DFT results

With r2SCAN, we obtain for TaMo (Pm-3m) an average DOS within approximately ±0.2 eV of the Fermi level of 0.615 states/eV per atom, a Fermi velocity averaged over the Fermi surface of 7.631 10⁵ m/s, a Drude plasma energy ħω_p averaged over directions of 8.019 eV and a directionally averaged resistivity–mean free path product of 6.955 10⁻¹⁶ Ω m². With r2SCAN+SOC, we obtain for TiNbC (R3m, No. 160) an average DOS within approximately ±0.2 eV of the Fermi level of 0.700 states/eV per atom and a Fermi velocity averaged over the Fermi surface of 3.455 10⁵ m/s. With revPBE, we obtain for famatinite Cu<sub>3</sub>SbS<sub>4</sub> an average DOS within approximately ±0.2 eV of the Fermi level of 0.301 states/eV per atom. Calculations on alpha-Ca ((001) in-plane biaxial strain of -1.5%) with PBEsol yield an average DOS within approximately ±0.2 eV of the Fermi level of 1.281 states/eV per atom, a Fermi velocity averaged over the Fermi surface of 3.594 10⁵ m/s, a Drude plasma energy ħω_p averaged over directions of 4.005 eV, an ab-plane unscreened plasma frequency of 4.034 eV, a free-carrier plasma energy in the c direction of 3.945 eV and a directionally averaged resistivity–mean free path product of 12.11 10⁻¹⁶ Ω m². With r2SCAN, we obtain for Ir<sub>2</sub>P (Fm-3m, No. 225) an average DOS within approximately ±0.2 eV of the Fermi level of 0.266 states/eV per atom and a Fermi velocity averaged over the Fermi surface of 11.02 10⁵ m/s.